## monoclinic ZrO2 (P21/c), vacancy of O, charge -1, spin 1/2, on the O site with 4 Zr at a mean 2.21 Å, about C1 symmetry, nucleus: Zr with 6 O at 2.10 to 2.29 Å, with the most spin
r²SCAN on HSE06 geometries results
remark: hardly checked against measurements for such a metal; much of the isotropic part may be the PAW potential's error; the isotropic part is numerically unsure by about 3 MHz; the orbital term is left out, and may be large; the isotropic part lacks core polarization; in a test radical the isotropic part was over 25% off the all-electron value
⁹¹Zr isotropic hyperfine coupling constant: 24.0 MHz

## HfZrO4 (Pc), Fe on Hf's site, polar orthorhombic phase, Hf and Zr in alternate (001) planes, charge +2, spin 2, about C1 symmetry, nucleus: Zr with 7 O at 2.01 to 2.35 Å, 3.28 Å from the atom with the most spin
DD-PBE0 on HSE06 geometries results
remark: hardly checked against measurements for such a metal; a lower, rearranged state exists; the ground state is unsure; the isotropic part is numerically unsure by about 3 MHz; the isotropic part lacks core polarization
⁹¹Zr isotropic hyperfine coupling constant: -3.81 MHz